Computed values

With DFT-PBEsol, we obtain for CoPtPdNi [I-4m2] a net magnetization of 0.81 μB/atom.
Calculations on an Ag atom occupying a Pd lattice site (12-fold site) in SrPd3Si [No. 12] (1 out of 18) with PET-MAD-S 1.6 (machine-learned potential) (remark: doubtful: it relaxed to a cell whose proportions differ from the given one's by over 8%) yield a substitution energy of 0.90 eV.
With r2SCAN+D3(BJ), we obtain for a neutral La vacancy (site 1 of 3) in La3LuO6 [Pm] (30-atom cell, from the pure elements) a formation energy E_f of 12.10 eV.
With LDA (VWN), we obtain for U2OsAl3 [No. 194] an average DOS within approximately ±0.4 eV of the Fermi level of 1.797 states/eV per atom, a spin polarization ratio near the Fermi energy of 33.03 % and a largest atomic spin magnetic moment of 1.635 μ_B.
Calculations on As substituting for Te (site 4 of 4) in HfSnS2Te2 [P3m1] (1 in 12) with r2SCAN+D3(BJ) yield an average DOS within approximately ±0.4 eV of the Fermi level of 0.262 states/eV per atom.
Calculations on a neutral Al vacancy (next to 6 Al, 2 Au and 2 Pd) in PdAu2Al6 [C2/m] (45-atom cell, from the pure elements) with rSCAN (remark: doubtful: it includes the strain energy of another functional's geometry) yield a formation energy E_f of 2.10 eV.
With hybrid DFT (HSE06), we obtain for Pd2Au3CuSn6(110) [No. 12] (8.2 Å thick layer) an average DOS within approximately ±0.2 eV of the Fermi level of 0.408 states/eV per atom.
Calculations on a Sb atom occupying a Nb lattice site (next to 3 C and 3 N) in Nb2MoCN2 [No. 156] (1 out of 8) with r2SCAN-L yield an average DOS within approximately ±0.4 eV of the Fermi level of 0.129 states/eV per atom.
Calculations on TiMn2Ga3(100) [No. 65] (7.6 Å thick layer) with DFT (r2SCAN) (remark: doubtful) yield a surface energy γ of 1.37 J m-2.
With r2SCAN+D3(BJ), we obtain for a two-dimensional structure of SnSSe [No. 186] (2 layers thick) (remark: doubtful) a conduction band minimum below the vacuum level of 5.62 eV.
Calculations on Al5AsSe4 [No. 71] with DFT (r2SCAN) yield an average DOS within approximately ±0.4 eV of the Fermi level of 0.319 states/eV per atom, a Hill-averaged shear modulus G_H of 37.24 GPa, an E_Hill of 95.30 GPa, a Poisson's ratio (Voigt–Reuss–Hill average) of 0.280, a longitudinal sound velocity v_l (polycrystalline) of 5.228 km s⁻¹ and a v_t (polycrystal) of 2.892 km s⁻¹.
With DFT (LDA), we obtain for Nb5Te4 [No. 87] an average DOS within approximately ±0.4 eV of the Fermi level of 0.624 states/eV per atom.
With hybrid DFT (HSE06), we obtain for Ag3Sn(100) [No. 44] (4.7 Å thick layer) a calculated electronic band gap of 0.00 eV. Experiment gives bulk Ag3Sn (Pmmn) a band gap of 0 eV (a metal, no gap).
With r2SCAN+rVV10, we obtain for neutral antisite Se on the Pt sublattice in sudovikovite (platinum(IV) selenide) (27-atom supercell) (remark: doubtful) an average DOS within approximately ±0.4 eV of the Fermi level of 0.241 states/eV per atom.
With DFT-PBEsol, we obtain for the (001) surface of Ba2Si [Pnma] (5.0 Å film) a surface energy γ of 0.37 J m-2.
Calculations on ScNiSi3(100) [No. 65] (5.7 Å thick layer) with r2SCAN+rVV10 yield a surface energy γ of 1.88 J m-2.